With DFT-r2SCAN, we obtain for MgTi3Pd12 (P4/mmm) a unscreened plasma energy of free electrons of 3.18 eV, a least unscreened plasma energy over polarisations of 2.50 eV, a lowest plasmon of 8.85 eV, a plasmonic quality −ε1/ε2 at 633 nm of 0.15, a sunlight absorbed by an opaque piece of 38 % and a daylight through a 10 nm film of 13 %.

Calculations on TlPdF6 (P-1) with DFT-r2SCAN yield a largest spin moment within a sphere of 0.60 μB.

Calculations on LaIr2PdAl4 (R-3m) with DFT-r2SCAN yield a resistivity times mean free path along worst axis of 30.5 ×10⁻¹⁶ Ω m².

Calculations on Cs₂P (P1̄) with r2SCAN+rVV10 yield a nearest neighbours (P–P) of 2.19 Å and a nearest neighbours (Cs–P) of 3.46 Å.

With r2SCAN+rVV10, we obtain for Cl₇Rb₃Ta (P4/mbm) a nearest neighbours (Ta–Cl) of 2.39 Å and a nearest neighbours (Rb–Cl) of 3.30 Å.

With DFT-r2SCAN, we obtain for Nb3SiN (Cmcm) a nearest neighbours (Nb–N) of 2.13 Å and a nearest neighbours (Nb–Si) of 2.57 Å.

With r2SCAN+U, we obtain for F₄MnRa (Cmc2₁) a mean Bader basin volume (Ra) of 27.6 Å³, a mean Bader basin volume (Mn) of 10.0 Å³ and a mean Bader basin volume (F) of 15.5 Å³.

Calculations on Rb4KPu3O12 (I4/m) with r2SCAN+U yield a quadrupole coupling size (K) of 0.623 MHz and a highest NQR line (K) of 0.311 MHz.